Simulation summary

crystal & space group & case & experiment & method & remark & result \\
\hline
tetragonal AgNi3Ca2Sb4 & P-4m2 & - & - & r²SCAN & - & length of lattice vector a 4.461 Å; c-axis lattice parameter 10.49 Å \\
tetragonal AuRb2K3O2Te & P-4m2 & - & - & r²SCAN+rVV10 & - & theoretical band gap 1.3 eV \\
hexagonal IrMn2N & P-6m2 & (11-20) slab, thickness t = 4.0 Å & - & r²SCAN & - & highest spin moment of any atom 3.411 μB \\
tetragonal Ni2CoFe2Mn & P4mm & - & - & HSE & doubtful: it includes the strain energy of another functional's geometry & formation energy 0.1 eV/atom \\
Pd9Al2Bi & P4/mmm & Cu substituting for Pd (site 1 of 4), 1 in 36 & - & r²SCAN & - & length of lattice vector a 3.967 Å; c-axis lattice parameter 11.71 Å; average distance from the dopant site to its 12 nearest neighbors 2.850 Å; lattice volume change on a per-atom basis -0.328 % \\
4H-zinc sulfide & - & substitutional iodine impurity at the sulfur site (I_S) (site 2 of 2), 1/16 substitution & undoped ZnS (4H, P63mc): band gap = 3.85 eV & HSE & doubtful: the cell, or its vacuum, may be too small for this result & theoretical largest gap near EF 2.345 eV \\
monoclinic HfGe3Si2N8 & C2/m & substitutional arsenic impurity at the nitrogen site (As_N) (next to 1 Ge, 1 Hf and 2 Si), 1/16 substitution & - & HSE & doubtful: it includes the strain energy of another functional's geometry & substitution energy E_sub 3.8 eV \\
A15 PdV3 & - & substitutional molybdenum impurity at the vanadium site (Mo_V), x_Mo = 16.7% & - & r²SCAN & - & density of states N(E) averaged over approximately EF ± 0.4 eV 1.212 states/eV per atom \\